DFT results

- Ge(100)-(2×1):H with one H on each dimer atom, etch step (*Ge)2(*GeH)GeCl + Cl(g) → (*Ge)2GeCl2 + *GeH• (Cl• breaking the Ge-Ge dimer bond), 1.28 nm² slab cell: rev-vdW-DF2//r²SCAN+rVV10 (remark: not checked against measurements; without the halogen atom's spin-orbit coupling) energy change from the separated reactants to the product -1.88 eV
- monoclinic InGaZnO4 in No. 10, complex formed by a lithium-for-zinc substitution and a gallium-on-zinc antisite defect, Ga and Zn ordered in rows, charge +1, spin 1/2, about C1 symmetry, nucleus: Zn with 4 O at 1.96 to 2.04 Å, 2.04 Å from the atom with the most spin: HSE06 ⁶⁷Zn electric quadrupole coupling e²qQ/h 14.0 MHz, η 0.44, Voronoi spin population of the atom -0.002 electrons, s-orbital spin population in the atom's PAW sphere -0.003 electrons, p-projected spin magnetization within the atom's PAW sphere -0.005 electrons, d-orbital spin population in the atom's PAW sphere 0.007 electrons
- bilayer of WSiGeN4 (N-Ge-N-W-N-Si-N from the bottom) on MoSi2N4 in AbBcBbA CbBaBbC stacking, registry given bottom first, anions in caps, strained to a shared lattice constant a: optB86b-vdW (remark: not checked against measurements) energy above the AbBcBbA BaAcAaB stacking 35.14 meV per unit cell, van der Waals gap (distance between facing atomic planes) 3.044 Å, electrostatic potential of the top vacuum region relative to the bottom one 525.6 mV, interlayer shear phonon frequency with the layers treated as rigid 9.5 cm⁻¹, LB mode frequency (rigid-layer approximation) 27.4 cm⁻¹
- CH2 adsorbed on Si-terminated MnP-type RhSi(011) (axes b < a < c) precovered with 12.6 Si per nm², 1.58 nm² cell: rev-vdW-DF2 (remark: the search may have missed a lower arrangement of the layer) shortest C-Si distance (adsorbate C, surface Si) 1.91 Å, r(C–H) within the adsorbate 1.10 Å